r2SCAN predicts that polar orthorhombic (Pca21) Hf0.5Zr0.5O2 with Gd on 12.5% of the cation sites and Nb on 12.5% of the cation sites (stress-free, one quasi-random Hf12Zr12Gd4Nb4O64 cell, single domain, axis 1 the long one and 3 along the polarization as counted from fluorite) (remark: not checked against measurements) has a piezoelectric stress coefficient e33 of -2.05 C m⁻², a piezoelectric stress coefficient e31 of -3.02 C m⁻², a piezoelectric stress coefficient e32 of -2.28 C m⁻², a piezoelectric stress coefficient e15 of -0.44 C m⁻² and a piezoelectric stress coefficient e24 of 0.80 C m⁻².
r2SCAN predicts that Ce-alloyed polar Pca2₁ ZrO2 with Ce on 12.5% of cation sites (Zr28Ce4O64 SQS (one configuration), (111) film, in-plane strain +2% biaxial, single domain, long axis labelled 1, polarization axis labelled 3 with its sense taken from the fluorite parent) (remark: not checked against measurements) has a piezoelectric stress coefficient e33 of -1.60 C m⁻², a piezoelectric stress coefficient e31 of -2.98 C m⁻², a piezoelectric stress coefficient e32 of -2.11 C m⁻², a piezoelectric stress coefficient e15 of -0.41 C m⁻² and a piezoelectric stress coefficient e24 of 0.71 C m⁻².
r2SCAN predicts that wurtzite GaN with Gd on 16.7% of the cation sites (stress-free, one quasi-random Ga40Gd8N48 cell, single domain) (remark: not checked against measurements) has a piezoelectric stress coefficient e33 of 1.14 C m⁻², a piezoelectric stress coefficient e31 of -0.52 C m⁻², a piezoelectric stress coefficient e15 of -0.32 C m⁻² and a clamped-film piezoelectric coefficient e31,f of -0.96 C m⁻².
r2SCAN gives ZrO2:Ba (Pca2₁, 3.12% cation-site substitution, 1.56% of O sites vacant for charge balance) (Zr31BaO63 SQS (one configuration), (111) film, in-plane strain -2% biaxial, single domain, long axis labelled 1, polarization axis labelled 3 with its sense taken from the fluorite parent) (remark: not checked against measurements) a piezoelectric stress coefficient e33 of -2.01 C m⁻², a piezoelectric stress coefficient e31 of -1.49 C m⁻², a piezoelectric stress coefficient e32 of -2.30 C m⁻², a piezoelectric stress coefficient e15 of -0.21 C m⁻² and a piezoelectric stress coefficient e24 of 0.70 C m⁻².
PBEsol predicts that Al0.75Sc0.25N:As (wurtzite, 4.17% of anion sites substituted) (single-domain, fully relaxed Al36Sc12N46As2 supercell, one special quasi-random structure) (remark: not checked against measurements) has a piezoelectric stress coefficient e33 of 2.10 C m⁻², a piezoelectric stress coefficient e31 of -0.65 C m⁻², a piezoelectric stress coefficient e15 of -0.27 C m⁻² and a clamped-film piezoelectric coefficient e31,f of -1.65 C m⁻².
r2SCAN+rVV10 predicts that scandium-doped wurtzite GaN, 25% of cation sites, column-ordered along the c direction (σ = 0, Ga36Sc12N48 supercell, monodomain) (remark: not checked against measurements) has a piezoelectric stress coefficient e33 of 1.40 C m⁻², a piezoelectric stress coefficient e31 of -0.50 C m⁻², a piezoelectric stress coefficient e15 of -0.29 C m⁻² and a clamped-film piezoelectric coefficient e31,f of -1.08 C m⁻².
r2SCAN gives wurtzite AlN with Si on 4.17% of the cation sites and C on 4.17% of the anion sites (stress-free, one quasi-random Al46Si2C2N46 cell, single domain) (remark: not checked against measurements) a piezoelectric stress coefficient e33 of 1.47 C m⁻², a piezoelectric stress coefficient e31 of -0.57 C m⁻², a piezoelectric stress coefficient e15 of -0.29 C m⁻² and a clamped-film piezoelectric coefficient e31,f of -0.97 C m⁻².
PBEsol gives Ca/Si co-substituted wurtzite GaN with cation-site fractions of 12.5% Ca and 12.5% Si (single-domain, fully relaxed Ga36Ca6Si6N48 supercell, one special quasi-random structure) (remark: not checked against measurements) a piezoelectric stress coefficient e33 of 0.85 C m⁻², a piezoelectric stress coefficient e31 of -0.36 C m⁻², a piezoelectric stress coefficient e15 of -0.32 C m⁻² and a clamped-film piezoelectric coefficient e31,f of -0.64 C m⁻².
r2SCAN gives Hf0.5Zr0.5O2:Fe (Pca2₁, 18.8% cation-site substitution, 4.69% of O sites vacant for charge balance) (zero external stress, one Hf13Zr13Fe6O61 SQS supercell, one domain, index 1 for the long axis and 3 for the polar axis, pointing along P relative to fluorite) (remark: not checked against measurements; an electronic state is unsure) a piezoelectric stress coefficient e33 of -1.37 C m⁻², a piezoelectric stress coefficient e31 of -1.49 C m⁻², a piezoelectric stress coefficient e32 of -1.30 C m⁻², a piezoelectric stress coefficient e15 of -0.21 C m⁻² and a piezoelectric stress coefficient e24 of 0.57 C m⁻².
HSE06 gives wurtzite Al0.67Sc0.33N with Hf on 4.17% of the cation sites and C on 4.17% of the anion sites (single-domain, fully relaxed Al30Sc16Hf2C2N46 supercell, one special quasi-random structure) (remark: not checked against measurements) a piezoelectric stress coefficient e33 of 2.88 C m⁻², a piezoelectric stress coefficient e31 of -0.75 C m⁻², a piezoelectric stress coefficient e15 of -0.19 C m⁻² and a clamped-film piezoelectric coefficient e31,f of -2.76 C m⁻².
PBEsol gives polar orthorhombic (Pca21) HfO2 with Al on 3.12% of the cation sites and Ta on 3.12% of the cation sites (zero external stress, one Hf30AlTaO64 SQS supercell, one domain, index 1 for the long axis and 3 for the polar axis, pointing along P relative to fluorite) (remark: not checked against measurements) a piezoelectric stress coefficient e33 of -1.42 C m⁻², a piezoelectric stress coefficient e31 of -1.90 C m⁻², a piezoelectric stress coefficient e32 of -1.51 C m⁻², a piezoelectric stress coefficient e15 of -0.31 C m⁻² and a piezoelectric stress coefficient e24 of 0.69 C m⁻².
r2SCAN+rVV10 predicts that Ca/Zr co-substituted wurtzite AlN with cation-site fractions of 16.7% Ca and 16.7% Zr ((0001) film, -2% biaxial strain, one Al32Ca8Zr8N48 SQS, single-domain) (remark: not checked against measurements) has a piezoelectric stress coefficient e33 of 1.36 C m⁻², a piezoelectric stress coefficient e31 of -0.87 C m⁻², a piezoelectric stress coefficient e15 of -0.52 C m⁻² and a clamped-film piezoelectric coefficient e31,f of -1.52 C m⁻².
HSE06 predicts that Pca2₁ Hf0.5Zr0.5O2 with 3.12% La on cation sites and 1.56% F on anion sites (zero external stress, one Zr16Hf15LaO63F SQS supercell, one domain, index 1 for the long axis and 3 for the polar axis, pointing along P relative to fluorite) (remark: not checked against measurements) has a piezoelectric stress coefficient e33 of -1.40 C m⁻², a piezoelectric stress coefficient e31 of -2.03 C m⁻², a piezoelectric stress coefficient e32 of -1.58 C m⁻², a piezoelectric stress coefficient e15 of -0.34 C m⁻² and a piezoelectric stress coefficient e24 of 0.59 C m⁻².
LDA predicts that wurtzite GaN with 16.7% Sc on the cation sublattice, the Sc atoms occupying only every other basal plane (σ = 0, Ga40Sc8N48 supercell, monodomain) (remark: not checked against measurements) has a piezoelectric stress coefficient e33 of 1.11 C m⁻², a piezoelectric stress coefficient e31 of -0.47 C m⁻², a piezoelectric stress coefficient e15 of -0.32 C m⁻² and a clamped-film piezoelectric coefficient e31,f of -0.87 C m⁻².
HSE06 predicts that B/Y co-substituted wurtzite AlN with cation-site fractions of 8.33% B and 8.33% Y (single-domain, fully relaxed Al40B4Y4N48 supercell, one special quasi-random structure) (remark: not checked against measurements) has a piezoelectric stress coefficient e33 of 1.75 C m⁻², a piezoelectric stress coefficient e31 of -0.49 C m⁻², a piezoelectric stress coefficient e15 of -0.34 C m⁻² and a clamped-film piezoelectric coefficient e31,f of -1.15 C m⁻².
LDA predicts that Y,Ga-codoped polar orthorhombic (Pca2_1) Hf0.5Zr0.5O2 with Y on 6.25% and Ga on 6.25% of the cation sites and compensating vacancies on 3.12% of the O sites (zero external stress, one Hf14Zr14Y2Ga2O62 SQS supercell, one domain, index 1 for the long axis and 3 for the polar axis, pointing along P relative to fluorite) (remark: not checked against measurements) has a piezoelectric stress coefficient e33 of -0.88 C m⁻², a piezoelectric stress coefficient e31 of 0.57 C m⁻², a piezoelectric stress coefficient e32 of -1.94 C m⁻², a piezoelectric stress coefficient e15 of 0.20 C m⁻² and a piezoelectric stress coefficient e24 of 0.82 C m⁻².
HSE06 predicts that Na/Y co-substituted wurtzite ZnO with cation-site fractions of 4.17% Na and 4.17% Y (single-domain, fully relaxed Zn44Na2Y2O48 supercell, one special quasi-random structure) (remark: not checked against measurements) has a piezoelectric stress coefficient e33 of 1.39 C m⁻², a piezoelectric stress coefficient e31 of -0.59 C m⁻², a piezoelectric stress coefficient e15 of -0.42 C m⁻² and a clamped-film piezoelectric coefficient e31,f of -1.35 C m⁻².
PBEsol gives boron-doped wurtzite AlN (16.7% of cation sites) (single-domain, fully relaxed Al40B8N48 supercell, one special quasi-random structure) (remark: not checked against measurements) a piezoelectric stress coefficient e33 of 1.37 C m⁻², a piezoelectric stress coefficient e31 of -0.55 C m⁻², a piezoelectric stress coefficient e15 of -0.22 C m⁻² and a clamped-film piezoelectric coefficient e31,f of -0.97 C m⁻².
LDA gives the polar o-phase of Hf0.5Zr0.5O2 (space group Pca2_1) doped with W at 12.5% of cation sites and charge-balanced by vacancies on 6.25% of cation sites (zero external stress, one Zr14Hf12W4O64 SQS supercell, one domain, index 1 for the long axis and 3 for the polar axis, pointing along P relative to fluorite) (remark: not checked against measurements; functionals disagree widely) a piezoelectric stress coefficient e33 of -2.41 C m⁻².
PBEsol predicts that scandium-doped wurtzite AlN (16.7% of cation sites) ((0001) film, +2% biaxial strain, one Al40Sc8N48 SQS, single-domain) (remark: not checked against measurements) has a piezoelectric stress coefficient e33 of 2.72 C m⁻², a piezoelectric stress coefficient e31 of -0.65 C m⁻², a piezoelectric stress coefficient e15 of -0.17 C m⁻² and a clamped-film piezoelectric coefficient e31,f of -2.25 C m⁻².
LDA gives HfO2:Ba (Pca2₁, 6.25% cation-site substitution, 3.12% of O sites vacant for charge balance) (Hf30Ba2O62 SQS (one configuration), (001) film, in-plane strain +2% biaxial, single domain, long axis labelled 1, polarization axis labelled 3 with its sense taken from the fluorite parent) (remark: not checked against measurements) a piezoelectric stress coefficient e33 of -2.10 C m⁻², a piezoelectric stress coefficient e31 of -2.30 C m⁻², a piezoelectric stress coefficient e32 of -2.03 C m⁻², a piezoelectric stress coefficient e15 of -0.58 C m⁻² and a piezoelectric stress coefficient e24 of 0.32 C m⁻².
r2SCAN predicts that yttrium-doped wurtzite Al0.75Sc0.25N (16.7% of cation sites) ((0001) film, -3% biaxial strain, one Al28Sc12Y8N48 SQS, single-domain) (remark: not checked against measurements) has a piezoelectric stress coefficient e33 of 1.64 C m⁻², a piezoelectric stress coefficient e31 of -0.78 C m⁻², a piezoelectric stress coefficient e15 of -0.56 C m⁻² and a clamped-film piezoelectric coefficient e31,f of -1.64 C m⁻².
r2SCAN+rVV10 predicts that Sr/Si co-substituted wurtzite AlN with cation-site fractions of 4.17% Sr and 4.17% Si (single-domain, fully relaxed Al44Sr2Si2N48 supercell, one special quasi-random structure) (remark: not checked against measurements) has a piezoelectric stress coefficient e33 of 1.50 C m⁻², a piezoelectric stress coefficient e31 of -0.51 C m⁻², a piezoelectric stress coefficient e15 of -0.37 C m⁻² and a clamped-film piezoelectric coefficient e31,f of -0.96 C m⁻².
r2SCAN+rVV10 predicts that wurtzite ZnO with Mg on 16.7% of the cation sites ((0001) film at +1% biaxial strain, one quasi-random Zn40Mg8O48 cell, single domain) (remark: not checked against measurements) has a piezoelectric stress coefficient e33 of 1.54 C m⁻², a piezoelectric stress coefficient e31 of -0.60 C m⁻², a piezoelectric stress coefficient e15 of -0.46 C m⁻² and a clamped-film piezoelectric coefficient e31,f of -1.51 C m⁻².